With r2SCAN, we obtain for the 119Sn nuclear gamma resonance (NGR) spectrum of AuCaSnZn2 (I4mm) an isomer shift against CaSnO3 or SnO2 (Sn) of 1.90 mm/s, a quadrupole splitting (Sn) of -0.40 mm/s, a field gradient Vzz (Sn) of 4.86 ×10²¹ V/m² and a field gradient's asymmetry (Sn) of 0.00.

Calculations on the 119Sn nuclear gamma resonance (NGR) spectrum of BiIn2Sn2 (P-3m1) with r2SCAN+rVV10 yield an isomer shift against CaSnO3 or SnO2 (Sn) of 2.92 mm/s and a quadrupole splitting (Sn) of 0.04 mm/s.

With r2SCAN, we obtain for the 119Sn Mössbauer spectrum of V2Pd9Sn (P4/mmm) an isomer shift against CaSnO3 or SnO2 (Sn) of 1.69 mm/s, a quadrupole splitting (Sn) of -0.07 mm/s, a field gradient Vzz (Sn) of 0.86 ×10²¹ V/m² and a field gradient's asymmetry (Sn) of 0.00.

Calculations on the 119Sn nuclear gamma resonance (NGR) spectrum of Rh6SbSn3Sr (P-6m2) with r2SCAN yield an isomer shift against CaSnO3 or SnO2 (Sn) of 1.69 mm/s, a quadrupole splitting (Sn) of -1.10 mm/s, a field gradient Vzz (Sn) of 12.6 ×10²¹ V/m² and a field gradient's asymmetry (Sn) of 0.59.

Calculations on the 119Sn nuclear gamma resonance (NGR) spectrum of Ga6Sn (P4/nbm) with r2SCAN yield an isomer shift against CaSnO3 or SnO2 (Sn) of 3.14 mm/s and a quadrupole splitting (Sn) of 0.10 mm/s.

With r2SCAN, we obtain for the 119Sn nuclear gamma resonance (NGR) spectrum of Br6NpSn (P-31c) an isomer shift against CaSnO3 or SnO2 (Sn) of 4.15 mm/s, a quadrupole splitting (Sn) of 0.01 mm/s, a field gradient Vzz (Sn) of -0.091 ×10²¹ V/m² and a field gradient's asymmetry (Sn) of 0.00.

With r2SCAN, we obtain for the 119Sn nuclear gamma resonance (NGR) spectrum of NaPd3Sn2 (P6mm) an isomer shift against CaSnO3 or SnO2 (Sn) of 1.71 mm/s, a quadrupole splitting (Sn) of 1.64 mm/s, a field gradient Vzz (Sn) of -19.8 ×10²¹ V/m² and a field gradient's asymmetry (Sn) of 0.00.

Calculations on the 119Sn Mössbauer spectrum of Ta2FeNiSn2 (I-42d) with r2SCAN yield an isomer shift against CaSnO3 or SnO2 (Sn) of 1.37 mm/s, a quadrupole splitting (Sn) of 0.26 mm/s, a field gradient Vzz (Sn) of -2.76 ×10²¹ V/m² and a field gradient's asymmetry (Sn) of 0.90.

With r2SCAN, we obtain for the 119Sn nuclear gamma resonance (NGR) spectrum of Cu2La2Sn (Cmmm) an isomer shift against CaSnO3 or SnO2 (Sn) of 1.93 mm/s, a quadrupole splitting (Sn) of -1.26 mm/s, a field gradient Vzz (Sn) of 13.9 ×10²¹ V/m² and a field gradient's asymmetry (Sn) of 0.75.

Calculations on the 119Sn nuclear gamma resonance (NGR) spectrum of Ga2Sc5Sn (I4/mcm) with r2SCAN yield an isomer shift against CaSnO3 or SnO2 (Sn) of 1.69 mm/s, a quadrupole splitting (Sn) of -0.16 mm/s, a field gradient Vzz (Sn) of 1.93 ×10²¹ V/m² and a field gradient's asymmetry (Sn) of 0.00.

With r2SCAN+rVV10, we obtain for the 119Sn nuclear gamma resonance (NGR) spectrum of Au3Sb2Sn2 (C2/m) an isomer shift against CaSnO3 or SnO2 (Sn) of 2.53 mm/s, a quadrupole splitting (Sn) of 0.43 mm/s, a field gradient Vzz (Sn) of -5.17 ×10²¹ V/m² and a field gradient's asymmetry (Sn) of 0.22.

With r2SCAN, we obtain for the 119Sn Mössbauer spectrum of Ir4Zn2InSn (P4/mmm) an isomer shift against CaSnO3 or SnO2 (Sn) of 0.99 mm/s, a quadrupole splitting (Sn) of -0.02 mm/s, a field gradient Vzz (Sn) of 0.26 ×10²¹ V/m² and a field gradient's asymmetry (Sn) of 0.00.

With r2SCAN+rVV10, we obtain for the 119Sn Mössbauer spectrum of HfSnS4 (P2/m) an isomer shift against CaSnO3 or SnO2 (Sn) of 1.08 mm/s, a quadrupole splitting (Sn) of -0.47 mm/s, a field gradient Vzz (Sn) of 5.71 ×10²¹ V/m² and a field gradient's asymmetry (Sn) of 0.11.

With r2SCAN+rVV10, we obtain for the 119Sn Mössbauer spectrum of Rb3Mn2SnCl9 (P-3m1) an isomer shift against CaSnO3 or SnO2 (Sn) of 4.33 mm/s, a quadrupole splitting (Sn) of 0.08 mm/s, a field gradient Vzz (Sn) of -0.93 ×10²¹ V/m² and a field gradient's asymmetry (Sn) of 0.00.

With r2SCAN, we obtain for the 119Sn nuclear gamma resonance (NGR) spectrum of BiMoO6Sn (P4_2nm) an isomer shift against CaSnO3 or SnO2 (Sn) of 0.24 mm/s, a quadrupole splitting (Sn) of 0.68 mm/s, a field gradient Vzz (Sn) of -7.53 ×10²¹ V/m² and a field gradient's asymmetry (Sn) of 0.76.

With r2SCAN, we obtain for the 119Sn Mössbauer spectrum of Mg2MnSnO6 (R3) an isomer shift against CaSnO3 or SnO2 (Sn) of 0.19 mm/s, a quadrupole splitting (Sn) of -0.18 mm/s, a field gradient Vzz (Sn) of 2.18 ×10²¹ V/m² and a field gradient's asymmetry (Sn) of 0.00.

Calculations on the 119Sn nuclear gamma resonance (NGR) spectrum of SnTi2 (Pnma) with r2SCAN yield an isomer shift against CaSnO3 or SnO2 (Sn) of 1.65 mm/s, a quadrupole splitting (Sn) of -0.69 mm/s, a field gradient Vzz (Sn) of 8.28 ×10²¹ V/m² and a field gradient's asymmetry (Sn) of 0.21.

With r2SCAN, we obtain for the 119Sn Mössbauer spectrum of Ca2MgSn (P4/mmm) an isomer shift against CaSnO3 or SnO2 (Sn) of 1.95 mm/s, a quadrupole splitting (Sn) of 0.31 mm/s, a field gradient Vzz (Sn) of -3.70 ×10²¹ V/m² and a field gradient's asymmetry (Sn) of 0.00.

Calculations on the 119Sn nuclear gamma resonance (NGR) spectrum of Br6Li2SnV (R3) with r2SCAN+rVV10 yield an isomer shift against CaSnO3 or SnO2 (Sn) of 4.23 mm/s, a quadrupole splitting (Sn) of -0.05 mm/s, a field gradient Vzz (Sn) of 0.56 ×10²¹ V/m² and a field gradient's asymmetry (Sn) of 0.00.

Calculations on the 119Sn nuclear gamma resonance (NGR) spectrum of MnSbSn (Fmmm) with r2SCAN yield an isomer shift against CaSnO3 or SnO2 (Sn) of 2.46 mm/s, a quadrupole splitting (Sn) of 1.17 mm/s, a field gradient Vzz (Sn) of -14.1 ×10²¹ V/m² and a field gradient's asymmetry (Sn) of 0.10.

Calculations on the 119Sn Mössbauer spectrum of TlSn2VBr8 (P-1) with r2SCAN+rVV10 yield an isomer shift against CaSnO3 or SnO2 (Sn) of 3.88 mm/s, a quadrupole splitting (Sn) of 0.57 mm/s, a field gradient Vzz (Sn) of -6.79 ×10²¹ V/m² and a field gradient's asymmetry (Sn) of 0.24.

With r2SCAN+rVV10, we obtain for the 119Sn Mössbauer spectrum of Ba6Sn2NS (Fm-3m) an isomer shift against CaSnO3 or SnO2 (Sn) of 2.00 mm/s and a quadrupole splitting (Sn) of 0.00 mm/s.

With r2SCAN, we obtain for the 119Sn nuclear gamma resonance (NGR) spectrum of AgCaSnY (F-43m) an isomer shift against CaSnO3 or SnO2 (Sn) of 1.90 mm/s and a quadrupole splitting (Sn) of 0.00 mm/s.

Calculations on the 119Sn Mössbauer spectrum of Au7Sn (C2/m) with r2SCAN yield an isomer shift against CaSnO3 or SnO2 (Sn) of 2.27 mm/s, a quadrupole splitting (Sn) of -0.19 mm/s, a field gradient Vzz (Sn) of 2.15 ×10²¹ V/m² and a field gradient's asymmetry (Sn) of 0.75.

Calculations on the 119Sn nuclear gamma resonance (NGR) spectrum of OSnSrTe (Pnma) with r2SCAN+rVV10 yield an isomer shift against CaSnO3 or SnO2 (Sn) of 2.93 mm/s, a quadrupole splitting (Sn) of 2.20 mm/s, a field gradient Vzz (Sn) of -26.5 ×10²¹ V/m² and a field gradient's asymmetry (Sn) of 0.04.

With r2SCAN, we obtain for the 119Sn nuclear gamma resonance (NGR) spectrum of GaIn6Sn (P-1) an isomer shift against CaSnO3 or SnO2 (Sn) of 2.67 mm/s, a quadrupole splitting (Sn) of 0.82 mm/s, a field gradient Vzz (Sn) of -9.75 ×10²¹ V/m² and a field gradient's asymmetry (Sn) of 0.33.

With r2SCAN, we obtain for the 119Sn nuclear gamma resonance (NGR) spectrum of LiMgPtSn (F-43m) an isomer shift against CaSnO3 or SnO2 (Sn) of 1.53 mm/s and a quadrupole splitting (Sn) of 0.00 mm/s.

Calculations on the 119Sn Mössbauer spectrum of La3IrIn3Sn2 (P-62m) with r2SCAN yield an isomer shift against CaSnO3 or SnO2 (Sn) of 1.92 mm/s, a quadrupole splitting (Sn) of 1.65 mm/s, a field gradient Vzz (Sn) of -19.9 ×10²¹ V/m² and a field gradient's asymmetry (Sn) of 0.00.

With r2SCAN, we obtain for the 119Sn nuclear gamma resonance (NGR) spectrum of Cu2In2Sn (C2/c) an isomer shift against CaSnO3 or SnO2 (Sn) of 2.50 mm/s, a quadrupole splitting (Sn) of -1.05 mm/s, a field gradient Vzz (Sn) of 12.6 ×10²¹ V/m² and a field gradient's asymmetry (Sn) of 0.11.

Calculations on the 119Sn nuclear gamma resonance (NGR) spectrum of InS4Sn2 (Cmmm) with r2SCAN yield an isomer shift against CaSnO3 or SnO2 (Sn) of 3.17 mm/s, a quadrupole splitting (Sn) of 0.40 mm/s, a field gradient Vzz (Sn) of -4.87 ×10²¹ V/m² and a field gradient's asymmetry (Sn) of 0.07.

Calculations on the 119Sn nuclear gamma resonance (NGR) spectrum of Ba3Sb2Sn2 (C2/m) with r2SCAN+rVV10 yield an isomer shift against CaSnO3 or SnO2 (Sn) of 2.20 mm/s, a quadrupole splitting (Sn) of 1.10 mm/s, a field gradient Vzz (Sn) of -12.9 ×10²¹ V/m² and a field gradient's asymmetry (Sn) of 0.43.

With r2SCAN, we obtain for the 119Sn nuclear gamma resonance (NGR) spectrum of K4O3Sn (Pbca) an isomer shift against CaSnO3 or SnO2 (Sn) of 1.75 mm/s, a quadrupole splitting (Sn) of 1.38 mm/s, a field gradient Vzz (Sn) of -16.6 ×10²¹ V/m² and a field gradient's asymmetry (Sn) of 0.04.